Calculated properties

Y2InN3 [C2/m] by PBE (remark: doubtful) => mean electron mass 0.20 electron masses
Sc2GaAlO6 [P-6m2] by r²SCAN => mean electron mass 0.58 electron masses